Calculated properties

r2SCAN+rVV10 run on C₂₈H₃₄ (space group P1̄) finished: B/G = 2.81, speed of sound (longitudinal) = 3.81 km s⁻¹, transverse wave speed cT = 1.87 km s⁻¹, Debye-averaged speed of sound = 2.10 km s⁻¹, ΘD = 308 K, κph,min = 1.0 W m-1 K-1
r2SCAN run on Er₂Ni₂Ga (space group Immm) finished: hyperbolic spectral bandwidth Δ(ħω) = 0.00 eV, ⟨ε2^inter⟩ (800–2500 nm) = 34
r2SCAN run on V₃Fe₅B₂ (space group P4/mbm) finished: plasma frequency ωp = 2.72 eV, RMS Fermi velocity = 2.82 ×10⁵ m/s, λ × ρ0 = 20.1 ×10⁻¹⁶ Ω m², minimum plasma energy ħω_p = 1.25 eV, maximum plasma frequency = 4.37 eV, best-axis ρλ = 8.31 ×10⁻¹⁶ Ω m²
HSE06 run on Cs₄MnF₆ (space group R3̄c) finished: computed smallest direct band-gap energy Eg,dir = 4.54 eV